Simulation summary

A Ga atom (bonded to 5 O; 3.72 Å from the defect) at interstitial H (charge -1; as H on metal; nearest metals Ga at 1.5 Å, Ga at 2.9 Å, Ga at 2.9 Å, Ga at 3.0 Å and Ga at 3.0 Å) in amorphous Ga2O3 was studied in r²SCAN (remark: not checked against measurements; a learned potential made the glass; usually not the lowest form at this charge; includes a lasting rearrangement of the glass; without the cell's charged background, about 0.2 eV higher per unit of positive charge; with the core hole its sign may differ), where its initial-state Ga 1s binding-energy shift (relative to its element's mean in the defect-free film) equals 0.41 eV and its initial-state Ga 1s binding-energy shift (relative to the same atom without the defect) equals 0.09 eV.
Within r²SCAN, a Ga atom (neighbours O at 1.82, 1.83 and 1.87 Å; H at 1.62 Å; nearest metal Ga at 3.05 Å; 1.62 Å from the defect) at an O vacancy holding one H (charge -1; as H on metal; the missing O was bonded to 1 In, 1 Ga and 1 Zn; nearest metals Ga at 1.8 Å, Zn at 1.9 Å, In at 2.6 Å, Ga at 2.8 Å and Ga at 3.4 Å) in a-InGaZnO4 at a low density of 5.53 g/cm³ (remark: not checked against measurements; a learned potential made the glass; metals trap two of the electrons, and in HSE06 such forms are almost never as stable as charge +1; without the cell's charged background, about 0.2 eV higher per unit of positive charge; with the core hole its sign may differ) is found to have an initial-state Ga 1s binding-energy shift (relative to its element's mean in the defect-free film) of 0.96 eV and an initial-state Ga 1s binding-energy shift (relative to the same atom without the defect) of 0.63 eV.
A Ga atom (bonded to 4 O; 3.21 Å from the defect) at an O vacancy holding two H (charge +2; as one H on metal and a hydroxyl; the missing O was bonded to 2 Ga and 1 Zn; nearest metals Ga at 1.7 Å, Zn at 1.9 Å, Ga at 2.5 Å, Ga at 3.1 Å and In at 3.5 Å) in amorphous In-Ga-Zn oxide (In:Ga:Zn = 1:3:2) was studied in r²SCAN (remark: not checked against measurements; a learned potential made the glass; without the cell's charged background, about 0.2 eV higher per unit of positive charge; with the core hole its sign may differ), where its initial-state Ga 1s binding-energy shift (relative to its element's mean in the defect-free film) equals -0.03 eV and its initial-state Ga 1s binding-energy shift (relative to the same atom without the defect) equals 0.09 eV.